| Crystal | Space group | Case | Theory | Volume per atom [A^3/atom] |
|---|---|---|---|---|
| GaBP2 | P3m1 | -0.8% biaxial strain in the (11-20) plane | DFT-PBEsol | 15.5 |